DFT results

Compound & System & Functional & Remark & Result \\
\hline
gas-phase reaction SnH3I → SnH2 + HI & - & ωB97M-V//PBE0-D3(BJ) & not checked against measurements & reaction enthalpy at 298 K 179.9 kJ mol⁻¹; reaction Gibbs energy, ΔrG, at T = 298 K and p = 1 bar 138 kJ mol⁻¹; reaction Gibbs energy, ΔrG, at T = 500 K and p = 1 bar 110 kJ mol⁻¹; reaction Gibbs energy, ΔrG, at T = 700 K and p = 1 bar 82 kJ mol⁻¹ \\
gas-phase reaction Ru(C2H5)Cp(CO)2 + cyclo[OSiH2OSiH2OSiH2OSiH2] → Ru(OSiH2OSiH2OSiH2OSiH2CH2CH3)Cp(CO)2 & second reactant: a molecular model of a siloxane ring of four Si; surface modeled: silica & PBE0-D3(BJ)//ωB97X-D3(BJ) & not checked against measurements & enthalpy of reaction at 298 K 87.6 kJ mol⁻¹ \\
gas-phase reaction V(OtBu)4 + NH3 → V(NH2)(OtBu)3 + tBuOH & - & ωB97M(2)//PBE0-D3(BJ) & not checked against measurements & reaction enthalpy at 298 K 65.0 kJ mol⁻¹ \\
gas-phase reaction Ru(EtCp)(dmpd) → Ru(cyclo[C(CH2)CHCHCHCH])(dmpd) + CH3 & dmpd: 2,4-dimethylpentadienyl & optB88-vdW//PBE0-D3(BJ) & not checked against measurements & reaction enthalpy at 298 K 310.7 kJ mol⁻¹ \\
gas-phase reaction Co(Me-amd)2 → Co(Me-amd)(CH3) + CH3NCNCH3 & Me-amd: N,N'-dimethylacetamidinate & ωB97M(2)//PBE0-D3(BJ) & not checked against measurements; a ground state's spin is unsure & reaction enthalpy at 298 K 238.8 kJ mol⁻¹ \\
gas-phase reaction TiCp(NMe2)3 + NH3 → TiCp(NH2)(NMe2)2 + HNMe2 & - & PBE0-D3(BJ) & not checked against measurements & reaction enthalpy at 298 K 2.1 kJ mol⁻¹; reaction entropy at a temperature of 298 K and a pressure of 1 bar 23 J/(mol K) \\
the gas-phase oxidative addition Ru(CO)3 + SiH4 → RuH(SiH3)(CO)3 & - & PBE0-D3(BJ)//ωB97X-D3(BJ) & the same calculation in ωB97M-V missed its lab check on transition metals' reaction enthalpies & enthalpy of reaction at 298 K -162.5 kJ mol⁻¹ \\
gas-phase ligand-exchange reaction In(CH3)3 + SiH2Cl2 → InH(CH3)2 + SiHCl2CH3 & - & r2SCAN-D4//ωB97X-D3(BJ) & not checked against measurements & enthalpy of reaction at 298 K -42.0 kJ mol⁻¹ \\
gas-phase reaction Al(CH3)Br2 → AlBr + CH3Br & - & CCSD(T)//PBE0-D3(BJ) & not checked against measurements & reaction enthalpy at 298 K 279.9 kJ mol⁻¹ \\
gas-phase reaction ZrF4 + H2O → ZrF3(OH) + HF & - & CCSD(T)//PBE0-D3(BJ) & not checked against measurements & reaction enthalpy at 298 K 38.1 kJ mol⁻¹ \\
gas-phase reaction between SiCl(CH3)3 and atomic H yielding Si(CH3)3 and HCl by abstraction & - & ωB97M-V//ωB97X-D3(BJ) & - & enthalpy of reaction at 298 K 72.2 kJ mol⁻¹; Gibbs free energy of the products relative to the reactants at 100 °C and 1 bar 54.7 kJ mol⁻¹; Gibbs free energy of the products relative to the reactants at 200 °C and 1 bar 50.4 kJ mol⁻¹; Gibbs free energy of the products relative to the reactants at 300 °C and 1 bar 46.4 kJ mol⁻¹; Gibbs free energy of the products relative to the reactants at 400 °C and 1 bar 42.6 kJ mol⁻¹ \\
gas-phase reaction CH3C(O)CHCO → OCCHCO + CH3 & - & r2SCAN-D4//PBE0-D3(BJ) & not checked against measurements & reaction enthalpy at 298 K 316.8 kJ mol⁻¹ \\
gas-phase reaction Si(CH3)3(OCH3) + Si(CH3)(OSiH3)3 → Si(CH3)4 + Si(OCH3)(OSiH3)3 & second reactant: a molecular model of a methyl; surface modeled: a low-k organosilicate & PBE0-D3(BJ)//ωB97X-D3(BJ) & not checked against measurements & enthalpy of reaction at 298 K -2.0 kJ mol⁻¹ \\
the gas-phase reaction InH2(OiPr) → InH3 + Me2CO & - & ωB97M-V//PBE0-D3(BJ) & not checked against measurements & reaction enthalpy at 298 K 81.7 kJ mol⁻¹; reaction Gibbs energy, ΔrG, at T = 298 K and p = 1 bar 37 kJ mol⁻¹; reaction Gibbs energy, ΔrG, at T = 500 K and p = 1 bar 6 kJ mol⁻¹; reaction Gibbs energy, ΔrG, at T = 700 K and p = 1 bar -24 kJ mol⁻¹ \\
the gas-phase ligand exchange AlH(CH3)2 + BCl3 → AlH(CH3)Cl + BCl2CH3 & - & PW6B95-D3(BJ)//ωB97X-D3(BJ) & not checked against measurements & enthalpy of reaction at 298 K -108.5 kJ mol⁻¹ \\
gas-phase reaction WO2Cl → WOCl + O & - & rev-vdW-DF2//PBE0-D3(BJ) & not checked against measurements & reaction enthalpy at 298 K 744.9 kJ mol⁻¹ \\
the gas-phase reaction CH2CCCCH2 → CH2CCCCH + H & - & RPBE//PBE0-D3(BJ) & - & reaction enthalpy at 298 K 330.5 kJ mol⁻¹ \\
formation of WO(CH3O)(OH)Cl2 from WO2Cl2 and CH3OH via gas-phase addition & - & CCSD(T)//ωB97X-D3(BJ) & not checked against measurements & enthalpy of reaction at 298 K -56.1 kJ mol⁻¹ \\
the gas-phase reaction SnH3(tBu) → SnH4 + Me2C=CH2 & - & ωB97M(2)//PBE0-D3(BJ) & not checked against measurements & reaction enthalpy at 298 K 83.5 kJ mol⁻¹ \\
gas-phase reaction SbH2(NHtBu) → SbH2(NH2) + Me2C=CH2 & - & PBE0-D3(BJ) & not checked against measurements & reaction enthalpy at 298 K 71.1 kJ mol⁻¹; reaction entropy at a temperature of 298 K and a pressure of 1 bar 182 J/(mol K) \\
the gas-phase reaction AlH(CH3)F → AlHF + CH3 & - & rev-vdW-DF2//PBE0-D3(BJ) & not checked against measurements & reaction enthalpy at 298 K 330.2 kJ mol⁻¹ \\
gas-phase oxidative addition Ru(PhEt) + CH3CH2I → Ru(C2H5)(PhEt)I & PhEt: ethylbenzene & r2SCAN-D4//ωB97X-D3(BJ) (ωB97X-V for some structures) & the same calculation in ωB97M-V missed its lab check on transition metals' reaction enthalpies & enthalpy of reaction at 298 K -323.2 kJ mol⁻¹ \\
gas-phase reaction MoH6 + H2O → MoH5(OH) + H2 & - & ωB97M(2)//PBE0-D3(BJ) & not checked against measurements & reaction enthalpy at 298 K -158.4 kJ mol⁻¹ \\
gas-phase reaction SiF3(OEt) → SiHF3 + MeCHO & - & PBE0-D3(BJ) & not checked against measurements & reaction enthalpy at 298 K 179.6 kJ mol⁻¹; reaction entropy at a temperature of 298 K and a pressure of 1 bar 163 J/(mol K) \\
bimolecular gas-phase insertion step SiCl2 + NbI5 → Nb(SiCl2I)I4 & - & ωB97M-V//ωB97X-D3(BJ) & this method missed its lab check on transition metals' reaction enthalpies; the bond is only partly broken in the product & enthalpy of reaction at 298 K -140.5 kJ mol⁻¹; Gibbs free energy of the products relative to the reactants at 100 °C and 1 bar -70.5 kJ mol⁻¹; Gibbs free energy of the products relative to the reactants at 200 °C and 1 bar -51.0 kJ mol⁻¹; Gibbs free energy of the products relative to the reactants at 300 °C and 1 bar -31.6 kJ mol⁻¹; Gibbs free energy of the products relative to the reactants at 400 °C and 1 bar -12.2 kJ mol⁻¹ \\
gas-phase reaction HBr → Br + H & - & RPBE//PBE0-D3(BJ) & not checked against measurements & reaction enthalpy at 298 K 346.8 kJ mol⁻¹ \\
gas-phase reaction Cr(Me-amd)3 + H2O → Cr(OH)(Me-amd)2 + HMe-amd & Me-amd: N,N'-dimethylacetamidinato & ωB97M(2)//PBE0-D3(BJ) & not checked against measurements & reaction enthalpy at 298 K 72.5 kJ mol⁻¹ \\
the gas-phase reaction Al(N(CH3)2)2(acac) → Al(N(CH3)2)(acac) + N(CH3)2 & acac: acetylacetonate & RPBE//PBE0-D3(BJ) & not checked against measurements & reaction enthalpy at 298 K 301.7 kJ mol⁻¹ \\
gas-phase silylation CoCp(CO)2 + SiH4 → Co(SiH3)(CO)2 + CpH & - & PBE0-D3(BJ)//ωB97X-D3(BJ) & not checked against measurements; a ground state's spin is unsure & enthalpy of reaction at 298 K 175.0 kJ mol⁻¹ \\
gas-phase reaction Ru(CO)5 → Ru(CO)4 + CO & - & ωB97M(2)//PBE0-D3(BJ) & the same calculation in ωB97M-V missed its lab check & reaction enthalpy at 298 K 138.5 kJ mol⁻¹ \\
gas-phase reaction SiCl(CH3)3 + Si(OH)(OSiH3)3 → Si(OH)(CH3)3 + SiCl(OSiH3)3 & second reactant: a molecular model of a lone silanol; surface modeled: silica & PBE0-D3(BJ)//ωB97X-D3(BJ) & not checked against measurements & enthalpy of reaction at 298 K 24.0 kJ mol⁻¹ \\
gas-phase ligand-exchange reaction MoO2Br2 + Si2H6 → MoH(O)2Br + SiH3SiH2Br & - & r2SCAN-D4//ωB97X-D3(BJ) & not checked against measurements & enthalpy of reaction at 298 K 60.1 kJ mol⁻¹ \\